When an O vacancy (charge 0; at the interface; nearest its centre are O at 1.4 Å, Al at 1.8 Å and Ga at 1.9 Å) in a stack of cation-terminated In<sub>0.5</sub>Ga<sub>0.5</sub>As(001) capped with Al<sub>2</sub>O<sub>3</sub> is calculated with PBEsol on HSE06 geometries (remark: atoms' shifts narrowly missed their lab check; one small model of the interface; the alloy is an ordered stand-in; includes a wider rearrangement of the stack; its carriers may lie in a trap of the stack's own; atoms move off their sites), the initial-state Al 2p binding-energy shift caused by the defect (one atom 3.6 Å from the defect's centre) is 0.15 eV, the initial-state In 3d binding-energy shift caused by the defect (one atom 4.0 Å from the defect's centre) is -0.05 eV, the initial-state O 1s binding-energy shift caused by the defect (one atom 4.0 Å from the defect's centre) is 0.12 eV, the initial-state As 3d binding-energy shift caused by the defect (one atom 4.0 Å from the defect's centre) is -0.01 eV and the initial-state Al 2p binding-energy shift caused by the defect (one atom 4.1 Å from the defect's centre) is 0.96 eV.

When interstitial Cl (2.2 Å into the amorphous Al2O3 from the electrode's outer plane; nearest its centre are Cl at 0.0 Å, Al at 2.2 Å and Mo at 2.5 Å) in a stack of amorphous Al<sub>2</sub>O<sub>3</sub> film with Mo(110) top and bottom electrodes and 6.2 × 10¹⁴ cm⁻² of extra oxygen is calculated with PBEsol on r²SCAN geometries (remark: atoms' shifts narrowly missed their lab check; one small model of the interface; the stack has a lower, rebuilt form; includes a wider rearrangement of the stack), the initial-state Al 2p binding-energy shift caused by the defect (one atom 2.2 Å from the defect's centre) is -0.12 eV, the initial-state Mo 3d binding-energy shift caused by the defect (one atom 2.5 Å from the defect's centre) is -0.37 eV, the initial-state Al 2p binding-energy shift caused by the defect (one atom 2.5 Å from the defect's centre) is -0.19 eV, the initial-state O 1s binding-energy shift caused by the defect (one atom 2.7 Å from the defect's centre, the lower in value of 2 sorts there) is -1.02 eV, the initial-state O 1s binding-energy shift caused by the defect (one atom 2.7 Å from the defect's centre, the higher in value of 2 sorts there) is -0.55 eV and the initial-state O 1s binding-energy shift caused by the defect (one atom 2.8 Å from the defect's centre, the lower in value of 2 sorts there) is -0.11 eV.